amorphous InGaZnO4 (cooled at 270 K/ps), In atom (bonded to 4 O and 1 H; to 4 O without the defect; 1.97 Å from the defect) at an O vacancy holding two H (charge 0; as two H on metals; the missing O was bonded to 2 In and 2 Ga; nearest metals Ga at 1.8 Å, In at 2.1 Å, Ga at 2.4 Å, In at 2.5 Å and In at 3.6 Å) by LAK on r2SCAN geometries (remark: such values missed their lab check, which had only other elements; a learned potential made the glass) → ¹¹⁵In quadrupole coupling C_Q (eQV_zz/h) -81 MHz